Compound	Space group	Case	Theory	Remark	Result
clean AlN (10-10)	-	reaction Ge (adatom) + Al (top layer) → Ge (top layer) + Al (adatom) (an adatom's exchange into the top layer), 1.23 nm² supercell	transition-state theory on ωB97M-V//r2SCAN+rVV10	not checked against measurements	log10(k/s⁻¹) at 1100 °C 3.2; log10(k/s⁻¹) at 1350 °C 4.7; log10(k/s⁻¹) at 1600 °C 5.8
HCl-treated bixbyite In2O3(111) (bare before treatment, 10.1 HCl/nm² adsorbed)	-	1.78 nm² supercell	rev-vdW-DF2//r2SCAN+rVV10	a rebuilt layer, which a real surface needn't reach	shift of the vacuum level from the unmodified surface, relative to the potential deep in the slab 1.87 eV
ordered Ga0.125Al0.875N	No. 8	Hf-on-Ga substitution, alloy with ordered site occupancies	r2SCAN with HSE06 band edges + a polaron self-interaction correction	such peaks were too low in GaN; this method missed its lab check on levels	luminescence band maximum for radiative capture of a hole by the defect with charge 0 3.86 eV
monoclinic ZrO2	P21/c	S on O's site, on the O site with 3 Zr neighbours at a mean 2.09 Å, net spin 0 μB at charge 0 and 1 μB at charge -1	DD-r2SCAN	such values missed their lab check	vertical photoionization energy for electron emission from charge state -1 1.35 eV
non-crystalline In–Ga–Zn oxide with [In]:[Ga]:[Zn] = 1:3:2	-	O atom (bonded to 2 Ga and 1 Zn at 1.83 to 2.02 Å) (the higher in coupling of 2 such), melt-quench model no. 5, without defects	r2SCAN with semicore states	such values missed their lab check; a learned potential made the glass	C_Q(¹⁷O) 6.06 MHz
non-crystalline In–Ga–Zn oxide with [In]:[Ga]:[Zn] = 10:1:1	-	O atom (bonded to 3 In and 1 Ga; 2.84 Å from the defect) at interstitial H (charge +1; as a hydroxyl; nearest metals In at 2.6 Å, In at 2.6 Å, Ga at 2.7 Å, In at 3.1 Å and Zn at 3.2 Å)	r²SCAN	not checked against measurements; a learned potential made the glass; without the cell's charged background, about 0.2 eV higher per unit of positive charge; with the core hole its sign may differ	initial-state contribution to the O 1s binding energy shift from the average over O atoms in the defect-free film 0.16 eV; O 1s BE shift (initial state only, same atom, defective minus pristine) 0.11 eV
SiH2N(CH3)2* dissociation to SiHN(CH3)2* + H* on Si-terminated RhSi(011), a MnP-type structure indexed with b < a < c	-	-	r2SCAN+rVV10//rev-vdW-DF2	the same calculation in rev-vdW-DF2 missed its lab check	E_a from the adsorbed reactant 0.52 eV
isolated system of one neutral arsenic atom and one neutral osmium atom	-	lowest state found, E(AB) − E(A) − E(B)	scalar-relativistic Hartree-Fock	not checked against measurements	interaction energy at a separation of 0.8 Å 509.2 eV; interaction energy at a separation of 0.9 Å 313.7 eV
H-loss channel giving H2CN⁻ in DEA to gaseous CH2=NH	-	parent molecule: methanimine	B2GP-PLYP-D3(BJ)//ωB97X-D3(BJ)	not checked against measurements	thermodynamic threshold energy at 0 K 3.16 eV
wurtzite AlN doped with 8.33% Lu on the cation sites	-	(0001) film, in-plane biaxial strain +2%, a single quasi-random Al44Lu4N48 configuration, best (lowest) unconstrained path found for reversing P in 48 f.u.	r²SCAN	not checked against measurements	polarisation switching barrier 68.5 meV per formula unit
gaseous cyclo[C(CH2)CHCHCHCH]	-	-	PBE0-D3(BJ)	-	C-H bond length 1.08 Å; d_min(C-C) 1.340 Å; largest C-C bond distance 1.47 Å
a 3-atom Ta cluster on Co(0001)	-	lowest form found, unreacted with the surface	r2SCAN+rVV10	this method missed its lab check	E_b = [n E_adatom/slab − E_cluster/slab − (n − 1) E_slab]/n 0.28 eV; E_detach (one atom to an isolated adatom) 0.90 eV; E_form per atom (vs. bulk metal) 1.46 eV; per-atom atomization energy of the supported cluster, to free atoms and the bare surface 6.85 eV
HfN	No. 225	(110) surface plane, stepped cleavage, slab 16.0 Å thick, in-plane lattice vectors of 4.52 and 6.40 Å, top nitrogen atom	r²SCAN	r2SCAN probably overstates the clean faces' magnetism	net Bader charge -1.84 e; shortest N-Hf interatomic distance 2.189 Å; on-site magnetic moment m 0.00 μ_B
NF3 adsorbed on amorphous InGaZnO4 with 6.9 OH per nm²	-	coverage 0.86 per nm², reacted: split into NOF (with O from the surface, unbound), F (on Ga and Zn) and F (on Ga), 2 F-N bonds opened	HSE06-D3//r2SCAN+rVV10	not checked against measurements; one small patch, and a learned potential made the glass; the surface is metastable, as it has a lower form; other products may be lower	reactive chemisorption energy, gas-phase reference (negative = exothermic) -4.27 eV
NbRh3	No. 194	r²SCAN geometry	r2SCAN + Boltzmann transport with a constant mean free path	this method missed its lab check; may not be converged	ordinary low-field Hall coefficient R_H for B ∥ a at 295 K (negative for electrons) 1.04 ×10⁻¹⁰ m³/C; R_H (ordinary, B → 0, B ∥ c, T = 295 K, negative if electron-like) 2.95 ×10⁻¹⁰ m³/C; directional mean of the ordinary Hall coefficient for ω_cτ ≪ 1 at 295 K (R_H < 0 for electrons) 1.68 ×10⁻¹⁰ m³/C
the aqueous cleavage of the Si-N bond of Si(NHSiH3)2(OH)-NHSiH3 (a cluster model of silicon nitride) by H3PO4	-	3 further explicit waters, etchant at 1 mol/L, associative path	PBE0-D3(BJ)/SMD//B3LYP-D4	this method missed its lab check; the vibrations don't confirm a saddle; ωB97M-V's Si-N barriers are far below those from measured etch rates	overall free-energy barrier ΔG‡ (25 °C, largest climb from the reactants or any earlier minimum) 41.4 kJ/mol; log10 of the Eyring rate constant per bond (s⁻¹) at 25 °C and 1 M etchant 5.5
ZrO2:Ce (Pca2₁, Ce on 6.25% of cation sites)	-	(111) film with ε_xx = ε_yy = -3% in the film plane, one Zr30Ce2O64 SQS supercell, homogeneous reversal via space group Pbcm, O atoms traversing the cation planes	r²SCAN	the same calculation in r2SCAN+rVV10 missed its lab check; real films switch at far lower fields	E_c,int from the path's maximum slope, forward direction 13.3 MV/cm; backward-switching intrinsic E_c, from the steepest gradient of the energy–polarization path 12.3 MV/cm
an isolated pair of neutral As and Pd atoms	-	lowest electronic state found, relative to the separate atoms	scalar-relativistic ωB97M-V	not checked against measurements	interaction energy at a separation of 2.2 Å -1.493 eV
(101) face of alpha-cristobalite SiO2 carrying 4.9 hydroxyls per square nanometre as single silanols	-	C atom (in CF2O; bonded to 2 F and O, and to O of the surface) of reacted COF2 (turned into CHF2O2 (with OH from the slab, on Si)), adsorbed at an areal density of 0.61/nm²	PBEsol ΔSCF on r2SCAN+rVV10 geometries	not checked against measurements; other products may be lower	C 1s core-level shift relative to C bonded to O and 2 F in gas-phase COF2 -0.97 eV
wurtzite GaN	P63mc	Fe on Ga's site next to interstitial H, charge +1, C3v symmetry, local vibrational mode: the 3rd highest of 3, mostly of atoms other than the defect's H, in a phonon gap	r²SCAN	its lab check passed, but had no case like this	ω_harm 477 cm⁻¹; harmonic LVM frequency ω after D-for-H substitution at the defect 468 cm⁻¹; harmonic vibrational frequency with one ¹⁴N atom 1.02 Å from the defect's H replaced by ¹⁵N 468 cm⁻¹
gas-phase electron–InF(OH) collision process yielding the In(OH)⁺ fragment ion, a neutral F atom and 2 free electrons	-	-	B2GP-PLYP-D3(BJ)//ωB97X-D3(BJ)	not checked against measurements	thermodynamic threshold energy at 0 K 11.90 eV
bare β-Si3N4(0001)	-	surface Si atom (bonded to 3 N, and to O of the adsorbate; 0.2 Å below the adsorbate-free surface's top heavy atom) beside intact adsorbed O2, coverage 0.67 per nm²	HSE06 ΔSCF on r2SCAN+rVV10 geometries	its lab check passed, but had no case like this; the surface is metastable, as it has a lower form; at best metastable, as a reacted form is lower	E_B(Si 2p3/2) (adsorbate-free surface E_vac = 0, calibrated to one experimental line) 106.56 eV; XPS chemical shift of Si 2p3/2 from the substrate component -0.25 eV
gas-phase electron–HfH2F collision process yielding the HfH2⁺ fragment ion, a neutral F atom and 2 free electrons	-	-	ωB97M-V//ωB97X-D3(BJ)	not checked against measurements; a structure keeps a stray imaginary mode	thermodynamic threshold energy at 0 K 14.10 eV
cubic AlAs	-	Sb-on-As substitution, charge state q = 0	HSE06 (partly with r2SCAN force constants) + T-matrix	not checked against measurements	phonon-scattering resonance frequency f_res 2.3 THz
the reaction AlCl2F* → AlCl2* + F* on Al-terminated Al3Ta(110)	-	-	rev-vdW-DF2	-	stretched Al-F bond length in the TS geometry (bond breaking) 2.55 Å; ν‡ (magnitude of the imaginary frequency, fixed slab) 108 cm⁻¹; q_ads(TS), net Bader charge -1.30 e; zero-point energy correction to the forward activation energy -0.03 eV
the reaction CHCO* + O* → CCO* + OH* on Cu(111)	-	-	harmonic transition-state theory on RPBE//rev-vdW-DF2	-	common logarithm of the rate constant of the forward reaction in s⁻¹ per site, at 200 °C and unit coverages 8.3; common logarithm of the rate constant of the forward reaction in s⁻¹ per site, at 300 °C and unit coverages 9.1; common logarithm of the rate constant of the forward reaction in s⁻¹ per site, at 400 °C and unit coverages 9.6; log10 k_b (s⁻¹ per site, unit coverages) at 300 °C 4.3
H interstitial in amorphous Ga-Zn-O (Ga:Zn = 5:1)	-	model 6 (174 atoms/cell)	HISS + transition-state theory with r2SCAN prefactors	a learned potential made the glass; the activation energy is too high, to judge by measurements	log₁₀ D_q (cm² s⁻¹), q = +1, at 100 °C -28.4; log₁₀ D_q (cm² s⁻¹), q = +1, at 200 °C -22.4; log₁₀ D_q (cm² s⁻¹), q = +1, at 300 °C -18.5; log₁₀ D_q (cm² s⁻¹), q = +1, at 400 °C -15.7
gas-phase ion-pair formation e⁻ + GaMe2(NEt2) → GaMe(NEt2)⁺ + CH3⁻ + e⁻	-	-	ωB97M-V//ωB97X-D3(BJ)	not checked against measurements	thermodynamic threshold energy at 0 K 8.88 eV
the gas-phase dissociative electron attachment e⁻ + MgI(NH2) → MgI + NH2⁻	-	-	PBE0-D3(BJ)//ωB97X-D3(BJ)	not checked against measurements	thermodynamic threshold energy at 0 K 2.77 eV
h-BN-like ZnO with 16.7% Mg substitution on the cation sublattice, layers constrained to be planar	-	ε_xx = ε_yy = -3% referred to the wurtzite phase's (0001) plane, one SQS realization, Zn40Mg8O48	DFT-LDA	the same calculation in HSE06 missed its lab check	theoretical band gap E_g (counting any defect levels) 1.07 eV
the reaction Ru(OH)* → Ru* + OH* on Ru(0001)	-	-	optB88-vdW//rev-vdW-DF2	the same calculation in rev-vdW-DF2 missed its lab check	E_a from the adsorbed reactant 0.81 eV
W(CO)6 on unpassivated C54-TiSi2(001)	-	molecular adsorbate, areal density 0.64 nm⁻²	rev-vdW-DF2	not checked against measurements; the thin slab distorts; the surface is metastable, as it has a lower form; at best metastable, as a reacted form is lower in r2SCAN+rVV10	adsorption energy E_ads (negative = exothermic) -2.86 eV